Relaxed structures from a DFT study of Be on Ga's site next to Ca on Ga's site in Ga2O3 (C2/m); at a 4-fold site of Ga and a 6-fold site of Ga

They can include metastable forms, forms that only their symmetry keeps from distorting, and reference structures, such as a clean host or a free molecule. Many lattices were held, and may come from another functional. Learned potentials proposed many of the starting structures, and made any amorphous part.

A supercell with the defect (1 Be, 1 Ca, 30 Ga and 48 O atoms, charge -1, net moment 1 μB), relaxed in r2SCAN:
80
Lattice="-7.5171 -1.5199 5.6388 -6.1283 7.5996 -0.0022 -4.7395 -7.5996 -5.6432" pbc="T T T"
O -8.796 -2.924 -5.263
Ga -6.928 -6.076 -4.625
Ga -6.928 -3.036 -4.621
O -11.147 -1.507 -4.28
O -5.012 -6.071 -4.244
Ga -4.022 -4.528 -3.983
Ga -10.137 -3.031 -3.992
Ga -10.138 0.009 -3.98
O -7.265 -7.605 -3.453
O -7.338 -4.56 -3.461
O -7.253 -1.5 -3.44
O -9.682 -6.072 -2.227
O -9.679 -3.024 -2.203
O -3.582 -1.586 -2.19
O -9.686 -0.005 -2.197
O -9.684 3.008 -2.203
Ga -6.855 -4.562 -1.699
Ga -12.964 -3.046 -1.685
Ga -6.851 -1.528 -1.656
Ga -12.953 -0.004 -1.679
Ga -6.946 1.485 -1.688
O -11.925 -4.536 -1.394
O -5.855 -3.054 -1.388
O -11.971 -1.525 -1.376
O -5.869 0.004 -1.378
O -11.984 1.529 -1.385
O -6.062 3.021 -1.408
Ga -10.03 -4.555 -1.051
Ga -10.027 -7.579 -1.041
Ga -3.949 -3.087 -1.039
Ga -10.075 -1.505 -1.018
Ga -3.958 -0.09 -1.023
Ga -10.093 1.489 -1.008
O -8.152 -4.574 -0.361
O -8.185 -1.516 -0.352
O -14.273 0.017 -0.362
O -2.035 0 -0.401
O -14.138 -6.095 -0.293
O -14.246 -3 -0.344
O -8.212 1.482 -0.308
O -8.198 4.581 -0.342
O -10.209 -6.068 0.337
O -16.336 -1.507 0.334
O -10.223 3.029 0.331
O -10.228 -3.025 0.355
O -4.116 -1.554 0.37
O -10.314 -0.004 0.379
O -4.073 1.358 0.358
Ga -8.342 -3.04 1.024
Ga -14.431 -1.509 1.035
Ga -8.321 6.077 1.033
Ga -8.421 -0.004 1.073
Ga -14.379 1.494 1.062
Ga -8.323 3.027 1.051
O -6.448 -3.054 1.321
O -12.525 -4.505 1.39
O -12.495 -1.371 1.356
Be -11.582 -0.011 1.445
O -6.473 -0.014 1.386
O -12.458 1.393 1.441
O -6.397 3.029 1.369
Ga -5.418 1.482 1.632
Ga -11.576 3.01 1.617
Ga -11.555 -2.941 1.677
Ga -5.463 -1.536 1.676
O -8.703 -4.564 2.157
O -8.685 -1.539 2.21
O -14.896 -0.023 2.169
O -8.63 4.562 2.181
O -8.728 1.517 2.256
O -11.168 -0.403 3.034
O -10.939 3.296 3.289
O -11.066 6.125 3.43
Ga -14.437 3.052 3.947
Ga -8.187 -1.536 3.971
Ga -8.137 1.523 4.006
O -13.357 4.528 4.236
O -7.188 -0.023 4.26
Ca -11.438 1.468 4.356
Ga -11.431 4.581 4.586

A supercell with the defect (1 Be, 1 Ca, 30 Ga and 48 O atoms, charge -1, net moment 1 μB), relaxed in HSE06:
80
Lattice="-7.5171 -1.5199 5.6388 -6.1283 7.5996 -0.0022 -4.7395 -7.5996 -5.6432" pbc="T T T"
O -8.791 -2.91 -5.237
Ga -6.915 -6.076 -4.613
Ga -6.92 -3.031 -4.61
O -11.138 -1.505 -4.287
O -4.998 -6.071 -4.248
Ga -10.143 -3.028 -3.986
Ga -10.134 0.01 -3.983
O -7.239 -7.607 -3.451
O -7.309 -4.559 -3.454
O -7.226 -1.495 -3.435
O -9.711 -6.074 -2.227
O -9.701 -3.027 -2.201
O -3.613 -1.572 -2.188
O -9.705 -0.004 -2.2
O -9.706 3.014 -2.206
Ga -6.849 -4.557 -1.69
Ga -12.954 -3.045 -1.68
Ga -6.836 -1.518 -1.655
Ga -12.945 -0.003 -1.675
Ga -6.949 1.489 -1.697
O -11.932 -4.54 -1.391
O -5.859 -3.048 -1.38
O -11.97 -1.524 -1.4
O -5.857 0.02 -1.387
O -11.987 1.531 -1.386
O -6.073 3.023 -1.429
Ga -10.035 -4.556 -1.05
Ga -10.033 -7.582 -1.043
Ga -3.95 -3.088 -1.044
Ga -10.079 -1.506 -1.02
Ga -3.957 -0.108 -0.984
Ga -10.097 1.49 -1.013
O -8.158 -4.573 -0.372
O -14.251 -3.007 -0.361
O -8.181 -1.513 -0.363
O -14.281 0.021 -0.382
O -2.035 -0.002 -0.405
O -8.202 4.584 -0.352
O -14.135 -6.098 -0.293
O -8.215 1.481 -0.322
O -10.211 -6.066 0.342
O -16.331 -1.508 0.338
O -10.223 3.027 0.338
O -10.228 -3.019 0.364
O -4.115 -1.56 0.388
O -10.313 -0.007 0.38
O -4.07 1.346 0.381
Ga -8.345 -3.039 1.025
Ga -14.411 -1.509 1.03
Ga -8.312 6.072 1.046
Ga -8.417 -0.004 1.068
Ga -14.383 1.49 1.059
Ga -8.321 3.025 1.051
O -6.449 -3.064 1.32
O -12.505 -1.375 1.337
O -12.517 -4.502 1.388
Be -11.605 -0.026 1.414
O -6.466 -0.021 1.375
O -12.463 1.385 1.421
O -6.385 3.03 1.351
Ga -5.429 1.477 1.637
Ga -11.583 2.996 1.617
Ga -11.542 -6.043 1.652
Ga -11.573 -2.926 1.673
Ga -5.476 -1.547 1.675
O -8.687 -4.562 2.155
O -8.677 -1.532 2.213
O -14.887 -0.026 2.164
O -8.609 4.554 2.185
O -8.694 1.517 2.253
O -11.156 -0.363 3.052
O -10.974 3.282 3.292
O -11.095 6.122 3.426
Ga -14.437 3.053 3.943
Ga -8.184 -1.536 3.974
Ga -8.137 1.522 4.009
O -13.366 4.529 4.238
O -7.196 -0.023 4.262
Ca -11.457 1.491 4.424
Ga -11.432 4.582 4.582

A supercell with the defect (1 Be, 1 Ca, 30 Ga and 48 O atoms, charge -1, net moment 1 μB), relaxed in PBEsol:
80
Lattice="-7.5171 -1.5199 5.6388 -6.1283 7.5996 -0.0022 -4.7395 -7.5996 -5.6432" pbc="T T T"
O -8.799 -2.928 -5.265
Ga -6.933 -6.077 -4.621
Ga -6.932 -3.04 -4.619
O -11.151 -1.506 -4.271
O -5.014 -6.07 -4.241
Ga -4.023 -4.528 -3.983
Ga -10.137 -3.028 -3.992
Ga -10.144 0.01 -3.978
O -7.347 -4.56 -3.457
O -7.271 -7.606 -3.446
O -7.257 -1.503 -3.441
O -9.68 -6.073 -2.228
O -9.68 -3.021 -2.201
O -3.573 -1.587 -2.199
O -9.686 -0.005 -2.195
O -9.68 3.009 -2.203
Ga -6.852 -4.563 -1.699
Ga -12.969 -3.049 -1.687
Ga -6.849 -1.529 -1.657
Ga -12.953 -0.002 -1.674
Ga -6.94 1.486 -1.687
O -11.93 -4.537 -1.395
O -5.856 -3.054 -1.39
O -11.979 -1.528 -1.352
O -5.873 0.002 -1.377
O -11.985 1.528 -1.38
O -6.056 3.022 -1.403
Ga -10.032 -4.556 -1.055
Ga -3.949 -0.064 -1.065
Ga -10.033 -7.579 -1.046
Ga -3.95 -3.082 -1.042
Ga -10.071 -1.503 -1.012
Ga -10.093 1.489 -1.006
O -8.151 -4.577 -0.362
O -8.181 -1.521 -0.351
O -14.277 0.016 -0.363
O -2.032 -0.002 -0.393
O -14.14 -6.093 -0.288
O -14.253 -3.004 -0.349
O -8.21 1.484 -0.309
O -8.197 4.58 -0.343
O -10.21 -6.07 0.337
O -16.342 -1.508 0.334
O -10.222 3.03 0.332
O -10.226 -3.028 0.354
O -4.116 -1.549 0.359
O -10.307 -0.006 0.384
O -4.072 1.362 0.36
Ga -8.337 -3.044 1.025
Ga -14.439 -1.515 1.033
Ga -8.327 6.083 1.03
Ga -8.422 -0.002 1.078
Ga -14.371 1.491 1.064
Ga -8.32 3.03 1.052
O -6.441 -3.056 1.32
O -12.494 -1.38 1.317
O -12.526 -4.508 1.388
O -6.472 -0.013 1.386
O -12.454 1.389 1.448
O -6.394 3.031 1.369
Be -11.565 -0.023 1.494
Ga -5.417 1.482 1.63
Ga -11.575 3.006 1.62
Ga -11.556 -2.947 1.673
Ga -5.459 -1.534 1.668
O -8.705 -4.567 2.156
O -8.685 -1.543 2.209
O -14.894 -0.027 2.169
O -8.636 4.566 2.181
O -8.726 1.524 2.255
O -11.15 -0.38 3.053
O -10.93 3.29 3.29
O -11.068 6.123 3.427
Ga -14.436 3.046 3.945
Ga -8.191 -1.536 3.972
Ga -8.142 1.522 4.008
O -13.363 4.527 4.237
O -7.194 -0.023 4.26
Ca -11.431 1.459 4.351
Ga -11.438 4.576 4.579

A supercell with the defect (1 Be, 1 Ca, 30 Ga and 48 O atoms, charge -1, net moment 1 μB), relaxed in RPBE:
80
Lattice="-7.5171 -1.5199 5.6388 -6.1283 7.5996 -0.0022 -4.7395 -7.5996 -5.6432" pbc="T T T"
O -8.81 -2.946 -5.29
Ga -6.943 -6.073 -4.62
Ga -6.943 -3.041 -4.618
O -11.152 -1.504 -4.263
O -5.021 -6.068 -4.225
Ga -10.128 -3.031 -3.994
Ga -10.135 0.013 -3.972
O -7.397 -4.56 -3.457
O -7.321 -7.602 -3.446
O -7.313 -1.504 -3.435
O -9.629 -6.072 -2.239
O -9.627 -3.02 -2.209
O -3.524 -1.59 -2.205
O -9.636 -0.004 -2.197
O -9.634 3.008 -2.207
Ga -6.86 -4.562 -1.708
Ga -12.976 -3.048 -1.691
Ga -6.861 -1.529 -1.659
Ga -12.958 -0.003 -1.682
Ga -6.945 1.49 -1.684
O -11.921 -4.535 -1.408
O -5.851 -3.053 -1.403
O -11.969 -1.527 -1.381
O -5.866 0.002 -1.397
O -11.981 1.529 -1.39
O -6.04 3.019 -1.388
Ga -10.018 -7.577 -1.054
Ga -10.02 -4.556 -1.065
Ga -3.944 -0.071 -1.066
Ga -3.942 -3.083 -1.049
Ga -10.066 -1.505 -1.021
Ga -10.087 1.489 -1.011
O -2.024 0.002 -0.387
O -14.138 -6.094 -0.289
O -8.136 -4.579 -0.346
O -14.24 -3.003 -0.333
O -8.175 -1.517 -0.333
O -14.263 0.017 -0.349
O -8.202 1.483 -0.291
O -8.188 4.579 -0.33
O -10.217 -6.068 0.324
O -10.236 -3.03 0.344
O -16.349 -1.508 0.323
O -4.127 -1.549 0.348
O -4.084 1.375 0.331
O -10.234 3.03 0.323
O -10.328 -0.006 0.381
Ga -8.347 -3.047 1.036
Ga -14.446 -1.513 1.048
Ga -8.331 6.085 1.036
Ga -8.437 -0.003 1.091
Ga -14.374 1.491 1.073
Ga -8.332 3.029 1.064
O -6.449 -3.056 1.335
O -12.502 -1.369 1.338
O -12.536 -4.504 1.404
O -6.481 -0.011 1.4
O -6.407 3.03 1.392
Be -11.567 -0.022 1.478
O -12.453 1.379 1.479
Ga -5.409 1.485 1.625
Ga -11.571 3.005 1.626
Ga -11.532 -6.044 1.658
Ga -11.553 -2.939 1.676
Ga -5.455 -1.533 1.674
O -8.747 -4.572 2.166
O -8.728 -1.546 2.223
O -14.941 -0.021 2.178
O -8.676 4.571 2.184
O -8.789 1.518 2.272
O -11.115 -0.393 3.026
O -10.882 3.295 3.285
O -11.013 6.124 3.421
Ga -14.437 3.04 3.949
Ga -8.187 -1.54 3.975
Ga -8.14 1.522 4.006
O -7.181 -0.024 4.249
O -13.35 4.522 4.223
Ca -11.413 1.456 4.312
Ga -11.427 4.574 4.574
